crystal  system  theory  remark  ΔH_298 with respect to the isolated reactants [kJ mol⁻¹]
prereaction complex for the ligand exchange Ga(CH3)2F(g) + Al(CH3)3(g) → Ga(CH3)3(g) + Al(CH3)2F(g)  in the singlet electronic state  ωB97M-V//ωB97X-D3(BJ)  not checked against measurements  -50.6
the product complex of the gas-phase oxygen transfer WCp2 + N2O → WOCp2 + N2  triplet  PBE0-D3(BJ)//ωB97X-D3(BJ)  not checked against measurements; strong spin-orbit coupling is left out  -243.9
the reactant complex of the gas-phase protolysis NiClI + HI → NiI2 + HCl  triplet  ωB97M-V//ωB97X-D3(BJ)  not checked against measurements  -40.2
pre-reactive complex for the protonolysis reaction PtF6 + HI → PtF5I + HF in the gas phase  S = 1  ωB97M-V//ωB97X-D3(BJ)  not checked against measurements; strong spin-orbit coupling is left out  -137.5
IrH(CO)4···SiF2 reactant complex on the gas-phase insertion pathway to Ir(SiHF2)(CO)4  in the singlet electronic state  ωB97M-V//ωB97X-D3(BJ)  not checked against measurements  -12.0
product complex (PC) for InCl3 + HBr → InBrCl2 + HCl (protolysis, gas phase)  in the singlet electronic state  PW6B95-D3(BJ)//ωB97X-D3(BJ)  not checked against measurements  -45.8
the product complex of the gas-phase ligand exchange Co(acac)2 + SiH(CH3)3 → CoH(acac) + Si(CH3)3(OC(CH3)(CHC(CH3)(O)))  quartet; acac: acetylacetonate  PW6B95-D3(BJ)//ωB97X-D3(BJ)  not checked against measurements  56.5
product complex of the gas-phase ligand exchange Rh(Me-amd)(CO)2 + GeH4 → RhH(CO)2 + GeH3N(C(CH3)(NCH3))(CH3)  singlet; Me-amd: N,N'-dimethylacetamidinate  PW6B95-D3(BJ)//ωB97X-D3(BJ)  not checked against measurements  -1.0